Calculated properties

We ran r²SCAN on a Bi dopant on a Te site in rhombohedral InSbTe2 (R-3m) (x_Bi = 7.14%) and found that its lattice constant a is 4.467 Å, its lattice constant c is 22.18 Å, its mean distance from the doped site to its 6 nearest neighbours is 3.160 Å and its change in volume per atom is -0.420 %.
When Ga substituting for Ag (site 1 of 2) in Ag3AsS4 (Pmn21) (1 in 12) is calculated with r²SCAN, the lattice constant a is 8.247 Å, the lattice constant b is 6.838 Å, the lattice constant c is 6.447 Å, the mean distance from the doped site to its 4 nearest neighbours is 2.294 Å and the change in volume per atom is 0.468 %.
We ran HSE06 on an As dopant on a Se site (site 1 of 3) in triclinic ordered RbSbS0.5Se1.5 (P1) (substitution level 1/12) and found that its lattice constant a is 6.856 Å, its lattice constant b is 7.042 Å, its lattice constant c is 7.163 Å, its mean distance from the doped site to its 2 nearest neighbours is 2.634 Å and its change in volume per atom is 0.651 %.
We ran PBEsol on tetragonal HoAu2Si2 (I4/mmm) and found that its lattice constant a is 4.235 Å, its lattice constant c is 10.10 Å, its density is 11.28 g/cm³, its mean distance to the nearest neighbour is 2.567 Å and its shortest distance between two atoms is 2.287 Å. Experimentally, HoAu2Si2 (I4/mmm) has a = 4.224, c = 10.12 Å (ThCr2Si2 type, X-ray powder diffraction).
When a Cd dopant on a Ga site (site 2 of 5) in monoclinic ordered In0.375Ga0.625P (Cm) (substitution level 1/15) is calculated with r²SCAN, the lattice constant a is 6.898 Å, the lattice constant b is 3.984 Å, the lattice constant c is 26.25 Å, the mean distance from the doped site to its 4 nearest neighbours is 2.540 Å and the change in volume per atom is 0.810 %.
We ran r²SCAN on a Zn dopant on an Ag site in tetragonal HfZrAg (P4/nmm) (substitution level 1/8) and found that its lattice constant a is 3.148 Å, its lattice constant c is 12.56 Å, its mean distance from the doped site to its 12 nearest neighbours is 2.988 Å and its change in volume per atom is -0.621 %.
When a S dopant on a Se site (next to 3 Pd) in monoclinic PtPd2Te4Se2 (Cm) (substitution level 1/6) is calculated with r²SCAN, the lattice constant a is 12.64 Å, the lattice constant b is 3.930 Å, the lattice constant c is 8.848 Å, the mean distance from the doped site to its 3 nearest neighbours is 2.457 Å and the change in volume per atom is -0.038 %.
When an In dopant on a W site in D019 WIr3 (substitution level 1/6) is calculated with r²SCAN, the lattice constant a is 5.520 Å, the lattice constant c is 4.422 Å, the mean distance from the doped site to its 12 nearest neighbours is 2.793 Å and the change in volume per atom is 1.018 %.
We ran PBEsol on a Re dopant on a Mn site (next to 4 Co and 4 Mn) in inverse Heusler Mn2CoGa (F-43m) (substitution level 1/16) (remark: doubtful) and found that its lattice constant a is 5.679 Å, its mean distance from the doped site to its 8 nearest neighbours is 2.476 Å and its change in volume per atom is 0.839 %.
When rhombohedral Ba4TaRu3O12 (R-3m) is calculated with r²SCAN, the lattice constant a is 5.770 Å and the lattice constant c is 28.60 Å.
We ran r²SCAN on tetragonal GaAl4N2P3 (I-4m2) and found that its lattice constant a is 3.581 Å, its lattice constant c is 24.58 Å, its density is 3.146 g/cm³, its mean distance to the nearest neighbour is 2.122 Å and its shortest distance between two atoms is 2.005 Å.
We ran r²SCAN on Y8GeAs3Te4 (R-3m) and found that its lattice constant a is 8.425 Å and its lattice constant c is 21.20 Å.
We ran r²SCAN on TiVFeCo (F-43m) (remark: doubtful) and found that its lattice constant a is 5.866 Å.
We ran r²SCAN on tetragonal CaCu2O4 (I4_1/a) and found that its lattice constant a is 5.717 Å and its lattice constant c is 9.425 Å.
When cubic ordered ScSe0.25S0.75 (Pm-3m) is calculated with r²SCAN, the lattice constant a is 5.284 Å.
When rhombohedral Sb (R-3m) is calculated with r²SCAN, the lattice constant a is 4.343 Å, the lattice constant c is 11.62 Å, the density is 6.389 g/cm³, the mean distance to the nearest neighbour is 2.926 Å and the mean distance from Sb to its 6 nearest neighbours is 3.187 Å. Experiment gives it a = 4.307, c = 11.273 Å (trigonal) and a density of 6697 kg/m³ (α, 298 K).
We ran r²SCAN on a Sn dopant on a Si site in tetragonal MgCu2SiSe4 (I-42m) (substitution level 1/4) and found that its lattice constant a is 5.705 Å, its lattice constant c is 11.02 Å, its mean distance from the doped site to its 4 nearest neighbours is 2.553 Å and its change in volume per atom is 2.317 %.
When triclinic In2NAs (P1) is calculated with r²SCAN, the lattice constant a is 3.865 Å, the lattice constant b is 6.380 Å and the lattice constant c is 10.49 Å.
When orthorhombic Hf6Fe5Ni (Immm) is calculated with r²SCAN, the lattice constant a is 4.434 Å, the lattice constant b is 6.239 Å and the lattice constant c is 13.29 Å.
When a Ni dopant on an Au site in tetragonal Y2IrAuC (P4/mmm) (x_Ni = 12.5%) is calculated with r²SCAN, the lattice constant a is 5.000 Å, the lattice constant c is 3.830 Å, the mean distance from the doped site to its 22 nearest neighbours is 3.575 Å and the change in volume per atom is -0.478 %.
When an O dopant on a N site (site 3 of 4) in trigonal Ta3W3C2N4 (P3m1) (substitution level 1/16) is calculated with r²SCAN, the lattice constant a is 2.922 Å, the lattice constant c is 17.17 Å, the mean distance from the doped site to its 6 nearest neighbours is 2.245 Å and the change in volume per atom is 0.213 %.
When a (100) film of YPdBC (about 9 Å thick (on the ordered crystal's own axes)) is calculated with PBEsol, the lattice constant a is 3.708 Å, the lattice constant b is 7.712 Å, the mean distance to the nearest neighbour is 1.880 Å and the height between the outermost atoms is 7.603 Å.
When a Ba dopant on a Sr site in tetragonal SrCuIn3 (I4mm) (substitution level 1/5) is calculated with r²SCAN, the lattice constant a is 4.627 Å, the lattice constant c is 11.77 Å, the mean distance from the doped site to its 16 nearest neighbours is 3.646 Å and the change in volume per atom is 1.381 %.
We ran PBEsol on an Ir dopant on an Os site in hexagonal UOs3B2 (P6/mmm) (x_Ir = 5.56%) and found that its lattice constant a is 5.516 Å, its lattice constant c is 2.945 Å, its mean distance from the doped site to its 4 nearest neighbours is 2.175 Å and its change in volume per atom is 0.068 %.
We ran r²SCAN on Ge substituting for C (site 1 of 2) in ZrTa4C3 (P63/mmc) (16.7% Ge) and found that its lattice constant a is 3.136 Å, its lattice constant c is 27.16 Å, its mean distance from the doped site to its 6 nearest neighbours is 2.790 Å and its change in volume per atom is 5.526 %.
When tetragonal Al2CO (P-4m2) is calculated with r²SCAN, the lattice constant a is 3.274 Å and the lattice constant c is 4.140 Å.
We ran r²SCAN on Ta4CoAl (P4/mcc) and found that its lattice constant a is 6.249 Å, its lattice constant c is 5.025 Å, its density is 13.70 g/cm³, its mean distance to the nearest neighbour is 2.549 Å and its shortest distance between two atoms is 2.513 Å.
When Br substituting for Se (site 1 of 2) in a sheet of Ge4SSe2Te (1 in 8) is calculated with PBEsol, the lattice constant a is 3.881 Å, the lattice constant b is 8.435 Å, the height between the outermost atoms is 4.004 Å, the mean distance from the doped site to its 3 nearest neighbours is 2.814 Å and the change in area per atom is 0.324 %.
When a N dopant on an O site in cubic Sr2TiCrO6 (Fm-3m) (substitution level 1/24) is calculated with r²SCAN, the lattice constant a is 7.736 Å, the mean distance from the doped site to its 2 nearest neighbours is 1.904 Å and the change in volume per atom is 0.662 %.
We ran r²SCAN on a Tl dopant on an In site (site 1 of 2) in tetragonal MgRh4In3 (I4/mmm) (x_Tl = 16.7%) and found that its lattice constant a is 4.502 Å, its lattice constant c is 12.75 Å, its mean distance from the doped site to its 8 nearest neighbours is 2.777 Å and its change in volume per atom is 0.908 %.
When orthorhombic Pd4Au3Al (Fmmm) is calculated with r²SCAN, the lattice constant a is 5.817 Å, the lattice constant b is 5.821 Å, the lattice constant c is 14.85 Å, the density is 13.79 g/cm³, the mean distance to the nearest neighbour is 2.736 Å and the mean distance from Pd to its 12 nearest neighbours is 2.818 Å.
When a Te dopant on a Se site (site 1 of 4) in monoclinic ordered Sn0.75Ge0.25Se (Pm) (substitution level 1/16) is calculated with r²SCAN+rVV10, the lattice constant a is 4.593 Å, the lattice constant b is 4.055 Å, the lattice constant c is 11.43 Å, the mean distance from the doped site to its 3 nearest neighbours is 2.847 Å and the change in volume per atom is 1.186 %.